Calculated properties

Na2TlInS4 [P2/m]; r²SCAN; electron band mass 0.40 m0